Calculated properties

1. Al/Ru-terminated RuAl(110) with one Al atom 4.2 Å below the surface replaced by Mo: rev-vdW-DF2 Δz of Mo from the topmost clean-surface atoms (positive outward) -4.21 Å, Mo displacement from the ideal lattice site 0.01 Å, closest molybdenum–ruthenium contact distance 2.60 Å, closest molybdenum–aluminum contact distance 3.00 Å, net Bader charge of Mo 0.78 e, largest host-lattice atomic displacement u_max 0.06 Å